crystal	symmetry	case	functional	result
trigonal Pb$_{4}$Sn$_{2}$Se$_{5}$Te	P3m1	at 4 GPa	CAM-B3LYP+SOC	volume 28.6 Å³ per atom
tetragonal Tl$_{2}$NbO$_{3}$F	I4mm	-0.5% uniaxial strain along [100]	r2SCAN	calculated band gap 2.20 eV
Heusler YPd$_{2}$Sb	-	-	GW (G0W0@PBEsol)	density of states within about 0.2 eV of the Fermi level 0.255 states/eV per atom; mean Fermi velocity 6.233 10⁵ m/s
Cu2CoAl4	P4/mmm	-	r2SCAN	density of states within about 0.2 eV of the Fermi level 0.397 states/eV per atom; shear modulus (Hill average) 75.06 GPa; Young's modulus (Hill average) 189.8 GPa; elastic constant C11 256.3 GPa; elastic constant C12 41.89 GPa; elastic constant C13 99.63 GPa